Computed values

B_C in Hf3CN2 (P-3m1) (1-in-4 replacement) was studied in DFT-PBEsol, where its density of states within about 0.4 eV of the Fermi level equals 0.257 states/eV per atom.
A neutral Ru vacancy in RuPdSi4 (R-3m) (24-atom cell, from the pure elements) was studied in PET-OMAD-S (machine-learned potential), where its defect formation energy equals 2.09 eV.
A (010) slab of Ga2Se3 (thickness of about 12 Å, with substitution of the outermost Se by S) was studied in HSE06@PBE, where its computed smallest direct gap equals 2.277 eV.
A (110)-oriented surface of LiPd2Sb (Fm-3m) (9.0 Å thick film) was studied in DFT-r2SCAN, where its work function equals 4.21 eV.
A (110)-oriented surface of Si2CGe (I-42d) (8.8 Å thick film) was studied in rev-vdW-DF2 (remark: doubtful: it includes the strain energy of another functional's geometry), where its surface energy equals 1.67 J/m2.
P substituting for C in Co2C (Pnnm) (25% P) was studied in DFT (LDA), where its lattice constant a equals 3.801 Å, its lattice constant b equals 4.791 Å, its lattice constant c equals 3.030 Å, its mean distance from the doped site to its 6 nearest neighbours equals 2.166 Å and its change in volume per atom equals 5.443 %.
Within r2SCAN+SOC, Cl_N (site 1 of 3) in Ti3Hf2C2N3 (R3m) (doped with 16.7% chlorine) is found to have a density of states within about 0.4 eV of the Fermi level of 0.392 states/eV per atom.
A (010)-oriented surface of SnSi5 (Imm2) (5.9 Å slab, dangling bonds saturated with H) was studied in DFT-r2SCAN, where its computed smallest direct gap equals 1.342 eV.